## WMo3Se8 [Pmm2]
GW (G0W0 from PBEsol) results
calculated bandgap: 1.23 eV

## Sr2ZrSnO6 [I4/m], +0.75% biaxial strain in the (001) plane
r2SCAN results
calculated bandgap: 4.73 eV

## cassiterite (SnO2), +1.6% biaxial strain in (001), no Poisson relaxation
HSE06@PBE results
calculated bandgap: 2.53 eV
expt.: unstrained SnO2 (P42/mnm): band gap = 3.6 eV (bulk)

## Al8AsPSb6 [Amm2], +5.4% shear, axes [001] and [100]
mBJ results
calculated bandgap: 1.33 eV

## Ti3ZrO8 [Cmmm], +3% shear, axes [100] and [010]
PBE0 results
calculated bandgap: 4.31 eV

## Sn2W [P6222]
TPSS results
remark: doubtful: the gap is so narrow that the bands may be crossed or inverted
calculated bandgap: 0.09 eV

## Ga6In2TeSe7 [P3m1]
r²SCAN+rVV10 results
calculated bandgap: 0.77 eV

## W2MoGeSi5 [Cm], +3% biaxial strain in the (100) plane
r2SCAN results
calculated bandgap: 0.00 eV